Within PET-OMat-S (machine-learned potential), Co<sub>2</sub>O<sub>7</sub>SnW (space group Cm) is found to have a lowest optical phonon at the zone centre (negative if imaginary) of -42.79 cm⁻¹.